Relaxed structures from a DFT study of Ag substituting for Al at the (112)[1-10] symmetric tilt grain boundary in θ-CuAl2

They can include metastable forms and reference structures, such as a clean host or a free molecule. Learned potentials proposed many of the starting structures, and made any amorphous part.

A bicrystal and its third vector (AgAl91Cu46), relaxed in r2SCAN:
138
Lattice="8.4873 4.8752 0.0022 0 9.7504 0.006 -0.0023 0.0148 24.1537" pbc="T T T"
Cu 2.203 10.495 0.029
Al 5.262 6.216 0.238
Cu 5.403 8.658 0.214
Al 5.378 11.349 0.303
Al 1.021 3.471 0.855
Al 1.049 8.436 1.064
Cu 7.336 7.248 1.545
Cu 3.238 2.314 1.648
Cu 3.24 7.186 1.642
Cu 7.445 12.098 1.563
Al 6.688 4.683 1.799
Al 3.841 9.619 1.832
Al 6.836 9.657 1.845
Al 3.944 4.652 1.854
Al 1.085 1.122 2.411
Al 1.134 5.887 2.398
Al 5.323 7.296 3.086
Al 5.346 12.133 3.079
Cu 7.453 6.052 3.747
Al 2.424 3.54 3.83
Cu 3.231 6.008 3.818
Al 2.443 8.411 3.832
Al 8.254 8.438 3.792
Cu 3.22 10.9 3.833
Cu 7.492 10.937 3.797
Al 8.258 13.337 3.774
Al 5.35 4.743 4.465
Al 5.349 9.621 4.467
Al 1.097 1.233 5.228
Al 1.118 6.104 5.232
Cu 7.474 4.855 5.846
Al 3.993 2.383 5.907
Cu 3.225 4.813 5.912
Al 3.993 7.257 5.904
Al 6.703 7.287 5.864
Cu 3.225 9.7 5.907
Cu 7.468 9.73 5.869
Al 6.699 12.174 5.871
Al 1.097 3.581 6.535
Al 1.102 8.456 6.527
Al 5.349 4.91 7.287
Al 5.345 9.795 7.3
Al 8.256 6.139 7.943
Cu 7.474 8.526 7.942
Al 8.282 11.032 7.924
Cu 7.476 13.415 7.944
Cu 3.214 3.625 8.006
Al 2.458 6.077 7.994
Cu 3.228 8.496 7.995
Al 2.441 10.957 7.988
Al 5.344 7.244 8.623
Al 5.347 12.146 8.641
Al 1.102 8.703 9.32
Al 1.077 3.688 9.355
Al 6.757 9.89 9.834
Al 6.734 4.962 9.881
Al 3.94 9.712 10.03
Cu 3.201 2.365 10.126
Al 3.856 4.793 10.104
Cu 3.201 7.278 10.127
Cu 7.388 7.371 10.151
Cu 7.42 12.297 10.182
Al 1.045 6.125 10.695
Al 1.114 1.397 11.053
Al 5.349 6.598 11.428
Al 5.252 11.602 11.418
Al 8.443 8.743 11.878
Al 0.242 8.756 11.861
Cu 5.868 9.059 11.91
Cu 6.317 4.122 12.143
Cu 3.055 5.966 12.271
Al 3.247 8.407 12.323
Al 3.072 3.295 12.372
Ag 7.498 11.108 12.817
Al 7.429 6.162 13.215
Cu 1.022 2.532 13.64
Cu 1.242 7.431 13.656
Cu 5.259 7.453 13.734
Cu 5.175 12.352 13.742
Al 1.599 4.991 13.894
Al 4.634 5.029 13.899
Al 1.807 9.959 13.877
Al 4.56 9.999 13.911
Al 7.347 8.792 14.452
Al 7.407 13.413 14.477
Al 3.114 2.514 15.157
Al 3.189 7.35 15.203
Cu 1.037 8.602 15.837
Al 0.227 1.312 15.858
Cu 0.985 3.725 15.869
Cu 5.256 3.75 15.913
Al 0.241 6.221 15.886
Al 6.036 6.238 15.912
Cu 5.266 8.658 15.894
Al 6.041 11.12 15.924
Al 3.134 9.912 16.548
Al 3.13 5.02 16.552
Al 7.369 8.561 17.302
Al 7.386 13.43 17.297
Al 1.772 2.489 17.946
Cu 1.008 9.803 17.93
Cu 1.015 4.929 17.954
Cu 5.256 4.954 17.984
Al 1.784 7.368 17.954
Al 4.498 7.403 17.978
Cu 5.253 9.843 18
Al 4.477 12.273 17.992
Al 7.381 6.206 18.601
Al 7.383 11.079 18.612
Al 3.134 4.866 19.383
Al 3.127 9.746 19.371
Cu 1.001 1.252 20.03
Al 0.203 3.631 20.009
Cu 1.003 6.133 20.032
Al 0.215 8.52 20.011
Al 6.037 3.703 20.065
Cu 5.259 6.167 20.068
Al 6.031 8.584 20.08
Cu 5.258 11.033 20.092
Al 3.124 2.517 20.709
Al 3.131 7.407 20.702
Al 7.382 5.964 21.394
Al 7.397 10.952 21.423
Al 1.723 4.772 21.928
Al 1.75 9.683 21.942
Al 4.551 4.957 22.102
Cu 5.281 7.385 22.206
Al 4.611 9.868 22.191
Cu 5.279 12.294 22.204
Cu 1.071 2.371 22.305
Cu 1.076 7.276 22.257
Al 7.437 8.507 22.832
Al 7.354 13.262 23.122
Al 3.239 3.075 23.472
Al 3.141 8.012 23.477
Al 8.253 5.883 23.931
Al 8.47 10.763 23.958
Cu 2.5 5.548 24.079
